First-principles data

compound & space group & functional & remark & energy of mixing ΔE$_{mix}$ (reference states: GaAl$_4$BP$_6$ and GaIn$_4$BP$_6$, both in space group Cm) [meV/atom] \\
\hline
GaAl$_2$In$_2$BP$_6$ & #8 & DFT-HSE06 & doubtful: the cell and its end members may not have kept one structure & -5.261 \\